Calculated properties

Task: estimate the scalar-relativistic r²SCAN result for an isolated pair of neutral Rb and Pb atoms (lowest electronic state found).
Answer: energy of the second-lowest electron configuration found relative to the lowest at r = 1.6 Å 0.92 eV, energy of the second-lowest electron configuration found relative to the lowest at r = 1.8 Å 0.78 eV, energy of the second-lowest electron configuration found relative to the lowest at r = 2 Å 0.58 eV, energy of the second-lowest electron configuration found relative to the lowest at r = 2.2 Å 0.20 eV, energy of the second-lowest electron configuration found relative to the lowest at r = 2.4 Å 0.28 eV and energy of the second-lowest electron configuration found relative to the lowest at r = 2.6 Å 0.71 eV

Task: estimate the scalar-relativistic r²SCAN result for an isolated pair of neutral Na and Ge atoms (lowest electronic state found).
Answer: energy of the second-lowest electron configuration found relative to the lowest at r = 0.25 Å 0.61 eV, energy of the second-lowest electron configuration found relative to the lowest at r = 0.3 Å 0.76 eV, energy of the second-lowest electron configuration found relative to the lowest at r = 0.45 Å 0.26 eV, energy of the second-lowest electron configuration found relative to the lowest at r = 0.7 Å 0.70 eV, energy of the second-lowest electron configuration found relative to the lowest at r = 0.8 Å 0.36 eV and energy of the second-lowest electron configuration found relative to the lowest at r = 0.9 Å 0.18 eV

Task: estimate the scalar-relativistic r²SCAN result for the Mg + As system (two neutral atoms in free space) (in the lowest electronic state located).
Answer: energy of the second-lowest electron configuration found relative to the lowest at r = 2 Å 0.68 eV, energy of the second-lowest electron configuration found relative to the lowest at r = 2.2 Å 0.19 eV and energy of the second-lowest electron configuration found relative to the lowest at r = 2.4 Å 0.18 eV

Q: What does scalar-relativistic r²SCAN give for the He + Te system (two neutral atoms in free space) (in the lowest electronic state located)?
A: The energy of the second-lowest electron configuration found relative to the lowest at r = 1.8 Å is 0.33 eV, the energy of the second-lowest electron configuration found relative to the lowest at r = 2 Å is 0.40 eV, the energy of the second-lowest electron configuration found relative to the lowest at r = 2.2 Å is 0.70 eV, the energy of the second-lowest electron configuration found relative to the lowest at r = 2.4 Å is 0.42 eV, the energy of the second-lowest electron configuration found relative to the lowest at r = 2.6 Å is 0.25 eV and the energy of the second-lowest electron configuration found relative to the lowest at r = 2.8 Å is 0.15 eV.

Q: What does scalar-relativistic r²SCAN give for the Mg + Ni system (two neutral atoms in free space) (in the lowest electronic state located)?
A: The energy of the second-lowest electron configuration found relative to the lowest at r = 2 Å is 0.44 eV and the energy of the second-lowest electron configuration found relative to the lowest at r = 2.2 Å is 0.34 eV.

Q: What does scalar-relativistic r²SCAN give for the Sc + Nb system (two neutral atoms in free space) (in the lowest electronic state located)?
A: The energy of the second-lowest electron configuration found relative to the lowest at r = 0.25 Å is 0.33 eV, the energy of the second-lowest electron configuration found relative to the lowest at r = 0.3 Å is 0.83 eV, the energy of the second-lowest electron configuration found relative to the lowest at r = 0.35 Å is 0.50 eV, the energy of the second-lowest electron configuration found relative to the lowest at r = 0.4 Å is 0.48 eV, the energy of the second-lowest electron configuration found relative to the lowest at r = 0.45 Å is 0.11 eV and the energy of the second-lowest electron configuration found relative to the lowest at r = 1.1 Å is 0.04 eV.

Task: estimate the scalar-relativistic r²SCAN result for the Ge + Re system (two neutral atoms in free space) (in the lowest electronic state located).
Answer: energy of the second-lowest electron configuration found relative to the lowest at r = 1.4 Å 0.29 eV, energy of the second-lowest electron configuration found relative to the lowest at r = 1.5 Å 0.13 eV and energy of the second-lowest electron configuration found relative to the lowest at r = 1.6 Å 0.80 eV

Q: What does scalar-relativistic r²SCAN give for an isolated pair of neutral Ir and Au atoms (lowest electronic state found)?
A: The energy of the second-lowest electron configuration found relative to the lowest at r = 1.6 Å is 0.64 eV, the energy of the second-lowest electron configuration found relative to the lowest at r = 1.8 Å is 0.28 eV, the energy of the second-lowest electron configuration found relative to the lowest at r = 2 Å is 0.17 eV, the energy of the second-lowest electron configuration found relative to the lowest at r = 2.2 Å is 0.06 eV and the energy of the second-lowest electron configuration found relative to the lowest at r = 2.4 Å is 0.01 eV.

Q: What does scalar-relativistic r²SCAN give for the Ni + Hg system (two neutral atoms in free space) (in the lowest electronic state located)?
A: The energy of the second-lowest electron configuration found relative to the lowest at r = 1.1 Å is 0.36 eV, the energy of the second-lowest electron configuration found relative to the lowest at r = 1.2 Å is 0.31 eV, the energy of the second-lowest electron configuration found relative to the lowest at r = 1.3 Å is 0.90 eV, the energy of the second-lowest electron configuration found relative to the lowest at r = 1.5 Å is 0.76 eV, the energy of the second-lowest electron configuration found relative to the lowest at r = 1.6 Å is 0.53 eV and the energy of the second-lowest electron configuration found relative to the lowest at r = 1.8 Å is 0.14 eV.

Q: What does scalar-relativistic r²SCAN give for the Mg + S system (two neutral atoms in free space) (in the lowest electronic state located)?
A: The energy of the second-lowest electron configuration found relative to the lowest at r = 0.125 Å is 0.72 eV, the energy of the second-lowest electron configuration found relative to the lowest at r = 0.3 Å is 0.24 eV, the energy of the second-lowest electron configuration found relative to the lowest at r = 0.4 Å is 0.67 eV, the energy of the second-lowest electron configuration found relative to the lowest at r = 0.45 Å is 0.87 eV and the energy of the second-lowest electron configuration found relative to the lowest at r = 2 Å is 0.83 eV.

Q: What does scalar-relativistic r²SCAN give for the Br + W system (two neutral atoms in free space) (in the lowest electronic state located)?
A: The energy of the second-lowest electron configuration found relative to the lowest at r = 1.8 Å is 0.13 eV, the energy of the second-lowest electron configuration found relative to the lowest at r = 2 Å is 0.60 eV and the energy of the second-lowest electron configuration found relative to the lowest at r = 2.2 Å is 0.97 eV.

Task: estimate the scalar-relativistic r²SCAN result for the Sr + Hg system (two neutral atoms in free space) (in the lowest electronic state located).
Answer: energy of the second-lowest electron configuration found relative to the lowest at r = 2.8 Å 0.33 eV, energy of the second-lowest electron configuration found relative to the lowest at r = 3 Å 0.55 eV, energy of the second-lowest electron configuration found relative to the lowest at r = 3.25 Å 0.78 eV and energy of the second-lowest electron configuration found relative to the lowest at r = 3.5 Å 0.97 eV

Q: What does scalar-relativistic r²SCAN give for the P + Sb system (two neutral atoms in free space) (in the lowest electronic state located)?
A: The energy of the second-lowest electron configuration found relative to the lowest at r = 0.45 Å is 0.04 eV, the energy of the second-lowest electron configuration found relative to the lowest at r = 0.5 Å is 0.03 eV and the energy of the second-lowest electron configuration found relative to the lowest at r = 0.6 Å is 0.52 eV.

Q: What does scalar-relativistic r²SCAN give for an isolated pair of neutral Li and Ta atoms (lowest electronic state found)?
A: The energy of the second-lowest electron configuration found relative to the lowest at r = 1.3 Å is 0.41 eV, the energy of the second-lowest electron configuration found relative to the lowest at r = 1.4 Å is 0.25 eV, the energy of the second-lowest electron configuration found relative to the lowest at r = 1.5 Å is 0.10 eV, the energy of the second-lowest electron configuration found relative to the lowest at r = 1.6 Å is 0.02 eV, the energy of the second-lowest electron configuration found relative to the lowest at r = 1.8 Å is 0.37 eV and the energy of the second-lowest electron configuration found relative to the lowest at r = 2 Å is 0.52 eV.

Task: estimate the scalar-relativistic r²SCAN result for the Ca + Xe system (two neutral atoms in free space) (in the lowest electronic state located).
Answer: energy of the second-lowest electron configuration found relative to the lowest at r = 1.5 Å 0.02 eV, energy of the second-lowest electron configuration found relative to the lowest at r = 1.6 Å 0.53 eV and energy of the second-lowest electron configuration found relative to the lowest at r = 2.4 Å 0.97 eV

Task: estimate the scalar-relativistic r²SCAN result for the Li + Zr system (two neutral atoms in free space) (in the lowest electronic state located).
Answer: energy of the second-lowest electron configuration found relative to the lowest at r = 0.25 Å 0.90 eV, energy of the second-lowest electron configuration found relative to the lowest at r = 0.3 Å 0.58 eV, energy of the second-lowest electron configuration found relative to the lowest at r = 0.35 Å 0.13 eV, energy of the second-lowest electron configuration found relative to the lowest at r = 0.4 Å 0.41 eV, energy of the second-lowest electron configuration found relative to the lowest at r = 0.45 Å 0.78 eV and energy of the second-lowest electron configuration found relative to the lowest at r = 0.5 Å 0.82 eV

Q: What does scalar-relativistic r²SCAN give for the Ne + Ti system (two neutral atoms in free space) (in the lowest electronic state located)?
A: The energy of the second-lowest electron configuration found relative to the lowest at r = 1.4 Å is 0.03 eV, the energy of the second-lowest electron configuration found relative to the lowest at r = 1.5 Å is 0.04 eV, the energy of the second-lowest electron configuration found relative to the lowest at r = 1.6 Å is 0.03 eV, the energy of the second-lowest electron configuration found relative to the lowest at r = 1.8 Å is 0.14 eV, the energy of the second-lowest electron configuration found relative to the lowest at r = 2 Å is 0.20 eV and the energy of the second-lowest electron configuration found relative to the lowest at r = 2.2 Å is 0.16 eV.

Task: estimate the scalar-relativistic r²SCAN result for an isolated pair of neutral Zn and Bi atoms (lowest electronic state found).
Answer: energy of the second-lowest electron configuration found relative to the lowest at r = 2.8 Å 0.76 eV

Task: estimate the scalar-relativistic r²SCAN result for the C + Lu system (two neutral atoms in free space) (in the lowest electronic state located).
Answer: energy of the second-lowest electron configuration found relative to the lowest at r = 1.6 Å 0.57 eV

Task: estimate the scalar-relativistic r²SCAN result for an isolated pair of neutral Zn and La atoms (lowest electronic state found).
Answer: energy of the second-lowest electron configuration found relative to the lowest at r = 0.9 Å 0.12 eV, energy of the second-lowest electron configuration found relative to the lowest at r = 1 Å 0.52 eV, energy of the second-lowest electron configuration found relative to the lowest at r = 1.1 Å 0.55 eV, energy of the second-lowest electron configuration found relative to the lowest at r = 1.2 Å 0.42 eV, energy of the second-lowest electron configuration found relative to the lowest at r = 1.3 Å 0.33 eV and energy of the second-lowest electron configuration found relative to the lowest at r = 1.4 Å 0.30 eV

Q: What does scalar-relativistic r²SCAN give for the Cr + Sn system (two neutral atoms in free space) (in the lowest electronic state located)?
A: The energy of the second-lowest electron configuration found relative to the lowest at r = 1.2 Å is 0.52 eV, the energy of the second-lowest electron configuration found relative to the lowest at r = 1.3 Å is 0.26 eV, the energy of the second-lowest electron configuration found relative to the lowest at r = 1.4 Å is 0.29 eV, the energy of the second-lowest electron configuration found relative to the lowest at r = 1.5 Å is 0.91 eV, the energy of the second-lowest electron configuration found relative to the lowest at r = 1.8 Å is 0.95 eV and the energy of the second-lowest electron configuration found relative to the lowest at r = 2 Å is 0.62 eV.

Task: estimate the scalar-relativistic r²SCAN result for an isolated pair of neutral O and Co atoms (lowest electronic state found).
Answer: energy of the second-lowest electron configuration found relative to the lowest at r = 1.1 Å 0.80 eV, energy of the second-lowest electron configuration found relative to the lowest at r = 1.2 Å 0.75 eV, energy of the second-lowest electron configuration found relative to the lowest at r = 1.3 Å 0.24 eV and energy of the second-lowest electron configuration found relative to the lowest at r = 1.4 Å 0.02 eV

Task: estimate the scalar-relativistic r²SCAN result for the Rh + In system (two neutral atoms in free space) (in the lowest electronic state located).
Answer: energy of the second-lowest electron configuration found relative to the lowest at r = 1.1 Å 0.41 eV, energy of the second-lowest electron configuration found relative to the lowest at r = 1.2 Å 0.12 eV, energy of the second-lowest electron configuration found relative to the lowest at r = 1.3 Å 0.50 eV, energy of the second-lowest electron configuration found relative to the lowest at r = 1.4 Å 0.86 eV, energy of the second-lowest electron configuration found relative to the lowest at r = 1.5 Å 0.82 eV and energy of the second-lowest electron configuration found relative to the lowest at r = 1.6 Å 0.84 eV

Task: estimate the scalar-relativistic r²SCAN result for the B + Na system (two neutral atoms in free space) (in the lowest electronic state located).
Answer: energy of the second-lowest electron configuration found relative to the lowest at r = 1.6 Å 0.82 eV, energy of the second-lowest electron configuration found relative to the lowest at r = 1.8 Å 0.24 eV, energy of the second-lowest electron configuration found relative to the lowest at r = 2 Å 0.15 eV and energy of the second-lowest electron configuration found relative to the lowest at r = 2.2 Å 0.40 eV

Q: What does scalar-relativistic r²SCAN give for the Ca + V system (two neutral atoms in free space) (in the lowest electronic state located)?
A: The energy of the second-lowest electron configuration found relative to the lowest at r = 1.2 Å is 0.55 eV, the energy of the second-lowest electron configuration found relative to the lowest at r = 1.3 Å is 0.38 eV, the energy of the second-lowest electron configuration found relative to the lowest at r = 1.4 Å is 0.09 eV, the energy of the second-lowest electron configuration found relative to the lowest at r = 1.5 Å is 0.21 eV, the energy of the second-lowest electron configuration found relative to the lowest at r = 1.6 Å is 0.47 eV and the energy of the second-lowest electron configuration found relative to the lowest at r = 1.8 Å is 0.75 eV.

Q: What does scalar-relativistic r²SCAN give for an isolated pair of neutral He and Nb atoms (lowest electronic state found)?
A: The energy of the second-lowest electron configuration found relative to the lowest at r = 0.4 Å is 0.71 eV, the energy of the second-lowest electron configuration found relative to the lowest at r = 0.45 Å is 0.46 eV, the energy of the second-lowest electron configuration found relative to the lowest at r = 0.5 Å is 0.28 eV, the energy of the second-lowest electron configuration found relative to the lowest at r = 0.6 Å is 0.08 eV, the energy of the second-lowest electron configuration found relative to the lowest at r = 0.7 Å is 0.01 eV and the energy of the second-lowest electron configuration found relative to the lowest at r = 0.8 Å is 0.11 eV.

Task: estimate the scalar-relativistic r²SCAN result for an isolated pair of neutral Kr and I atoms (lowest electronic state found).
Answer: energy of the second-lowest electron configuration found relative to the lowest at r = 1.2 Å 0.06 eV, energy of the second-lowest electron configuration found relative to the lowest at r = 1.3 Å 0.46 eV, energy of the second-lowest electron configuration found relative to the lowest at r = 1.4 Å 0.91 eV, energy of the second-lowest electron configuration found relative to the lowest at r = 2.8 Å 0.93 eV, energy of the second-lowest electron configuration found relative to the lowest at r = 3 Å 0.58 eV and energy of the second-lowest electron configuration found relative to the lowest at r = 3.25 Å 0.31 eV

Task: estimate the scalar-relativistic r²SCAN result for the Si + Pb system (two neutral atoms in free space) (in the lowest electronic state located).
Answer: energy of the second-lowest electron configuration found relative to the lowest at r = 0.25 Å 0.50 eV, energy of the second-lowest electron configuration found relative to the lowest at r = 0.3 Å 0.15 eV, energy of the second-lowest electron configuration found relative to the lowest at r = 0.35 Å 0.19 eV, energy of the second-lowest electron configuration found relative to the lowest at r = 0.4 Å 0.31 eV, energy of the second-lowest electron configuration found relative to the lowest at r = 0.45 Å 0.33 eV and energy of the second-lowest electron configuration found relative to the lowest at r = 0.5 Å 0.36 eV

Task: estimate the scalar-relativistic r²SCAN result for the Pb + Bi system (two neutral atoms in free space) (in the lowest electronic state located).
Answer: energy of the second-lowest electron configuration found relative to the lowest at r = 2.6 Å 0.22 eV

Q: What does scalar-relativistic r²SCAN give for the Zn + Br system (two neutral atoms in free space) (in the lowest electronic state located)?
A: The energy of the second-lowest electron configuration found relative to the lowest at r = 0.25 Å is 0.37 eV, the energy of the second-lowest electron configuration found relative to the lowest at r = 0.4 Å is 0.72 eV, the energy of the second-lowest electron configuration found relative to the lowest at r = 0.45 Å is 0.93 eV, the energy of the second-lowest electron configuration found relative to the lowest at r = 0.5 Å is 0.16 eV and the energy of the second-lowest electron configuration found relative to the lowest at r = 0.6 Å is 0.27 eV.

Q: What does scalar-relativistic r²SCAN give for an isolated pair of neutral Mo and Cd atoms (lowest electronic state found)?
A: The energy of the second-lowest electron configuration found relative to the lowest at r = 1.1 Å is 0.83 eV, the energy of the second-lowest electron configuration found relative to the lowest at r = 1.2 Å is 0.54 eV, the energy of the second-lowest electron configuration found relative to the lowest at r = 1.3 Å is 0.03 eV, the energy of the second-lowest electron configuration found relative to the lowest at r = 1.4 Å is 0.31 eV, the energy of the second-lowest electron configuration found relative to the lowest at r = 1.5 Å is 0.13 eV and the energy of the second-lowest electron configuration found relative to the lowest at r = 1.6 Å is 0.55 eV.

Task: estimate the scalar-relativistic r²SCAN result for an isolated pair of neutral C and Rh atoms (lowest electronic state found).
Answer: energy of the second-lowest electron configuration found relative to the lowest at r = 0.15 Å 0.43 eV, energy of the second-lowest electron configuration found relative to the lowest at r = 0.2 Å 0.47 eV, energy of the second-lowest electron configuration found relative to the lowest at r = 0.25 Å 0.19 eV, energy of the second-lowest electron configuration found relative to the lowest at r = 0.3 Å 0.03 eV, energy of the second-lowest electron configuration found relative to the lowest at r = 0.35 Å 0.39 eV and energy of the second-lowest electron configuration found relative to the lowest at r = 0.4 Å 0.78 eV